Calculated properties

Compound	System	Functional	Result
gaseous PMe2(OH)	-	PBE0-D3(BJ)	P-C distance (centre to ligand) 1.829 Å; P-O distance (centre to ligand) 1.664 Å; intrinsic atomic orbital charge on the central P 0.81 e; Bader charge on the central P 1.81 e
gaseous PEt3	-	PBE0-D3(BJ)	P-C distance (centre to ligand) 1.849 Å; intrinsic atomic orbital charge on the central P 0.52 e; Bader charge on the central P 1.49 e
gaseous P(iPr)Cl2⁻	doublet, anion of: dichloro(isopropyl)phosphine	ωB97X-D3(BJ)	P-C distance (center to ligand) 1.871 Å; shortest P-Cl distance (center to ligand) 2.325 Å; longest P-Cl distance (center to ligand) 2.429 Å; smallest C-P-Cl angle 89 degrees; largest C-P-Cl angle 92 degrees; Cl-P-Cl angle 157 degrees
gaseous PEt⁻	doublet, anion of: ethylphosphorus	ωB97X-D3(BJ)	P-C distance (center to ligand) 1.879 Å